DFT results

(11-20) In2GaP3 surface (P3m1), 4.1 Å film | PBEsol | calculated electronic band gap 1.8 eV
ordered Hf0.25Ti0.75O2 (Pm) | PBE | lattice parameter along the a axis 6.092 angstrom | b 3.836 angstrom | lattice constant c 9.203 angstrom
CoNi6 (C2/m) | PBEsol | minimum nearest-neighbour distance 2.437 angstrom
2H-SiC (P63mc), (10-10) surface, 13.4 Å film, hydrogen-capped | WC | EA 2.4 eV
PbGe3STe2Se (Pm) | rev-vdW-DF2 | m_e* 0.27 m_0
NaLiMn2S4 (Pmm2) | PBE (remark: not the ground state) | E_f -0.8 eV/atom
ZrSeTe (P3m1), two-dimensional crystal, 1 layer | PBEsol (remark: doubtful) | E_vac − E_F 5.0 eV
W2Ag (P-3m1) | PBE | lattice parameter along the a axis 4.629 angstrom | lattice constant c 2.666 angstrom | ρ 15.96 g/cm³ | ⟨d_NN⟩ 2.666 angstrom | minimum nearest-neighbour distance 2.666 angstrom
(110) B2 KCl surface, 10.8 Å film | PET-OMat-S (machine-learned potential) | surface energy γ 0.2 J m-2 [experiment: KCl (Fm-3m): surface energy 0.11 J/m² (298 K)]
FeCoSi2 (P21) | PBE | net magnetic moment μ 0.3 Bohr magnetons per atom
(010) Ga2AlAs3 surface (Cmc21), 10.4 Å film | r2SCAN | surface energy γ 0.6 J m-2
TiTaAgAl3 (Amm2), (010) surface, 8.0 Å film | PBE | surface energy γ 1.7 J m-2
In2GaSbAs2 (P3m1) | PW91 | calculated E_LUMO − E_HOMO 0.000 eV
(010) ordered TiSi0.5Ge0.5 surface (C2/m), 3.6 Å film | PBEsol | E_vac − E_F 3.9 eV
Ir5Co3Al8 (Amm2) | r2SCAN (remark: doubtful: it includes the strain energy of another functional's geometry) | E_f -0.9 eV/atom
corundum-type In2O3, W replacing In, 1 in 12 | PET-OMAD-S (machine-learned potential) | substitution energy E_sub 1.2 eV